Formula	Method	Al–Cl bond length in the adsorbate [Å]
surface-bound Al(CH3CH(CH3)O)Cl on the (110) facet of Al3Ti terminated by aluminum atoms	rev-vdW-DF2	2.16